Computed values

α-cristobalite SiO$_2$(101) slab with 4.9 single Si–OH groups per square nanometer of surface, reaction O-H* + InMe2(dmp) → O-InMe(dmp)* + CH4 (first ligand exchange; dmp = 3-dimethylaminopropyl), 1.63 nm² supercell by HSE06-D3(BJ)//r2SCAN+rVV10 with a ωB97M-V cluster correction (remark: r2SCAN+rVV10 missed its lab check on barriers) → ΔE‡ relative to the adsorbed reactants 0.85 eV, E(TS) − E(separated reactants) -0.03 eV, reverse energy barrier from the product state before desorption 1.41 eV